Calculated properties

Q: What does r²SCAN give for alpha-Hf?
A: The density of states within about 0.2 eV of the Fermi energy is 0.670 states/eV per atom, the Drude plasma energy ħω_p averaged over directions is 4.284 eV, the ab-plane unscreened plasma frequency is 4.214 eV, the Drude plasma frequency for light polarized along c is 4.421 eV, the directionally averaged resistivity–mean free path product is 14.05 10⁻¹⁶ Ω m² and the ab-plane ρ × λ is 15.17 10⁻¹⁶ Ω m².

Q: What does PBEsol give for Ni₂B (I4/mcm, tetragonal)?
A: The density of states within about 0.2 eV of the Fermi energy is 0.604 states/eV per atom, the Drude plasma energy ħω_p averaged over directions is 4.939 eV, the ab-plane unscreened plasma frequency is 4.568 eV, the Drude plasma frequency for light polarized along c is 5.608 eV, the directionally averaged resistivity–mean free path product is 7.821 10⁻¹⁶ Ω m² and the ab-plane ρ × λ is 9.338 10⁻¹⁶ Ω m².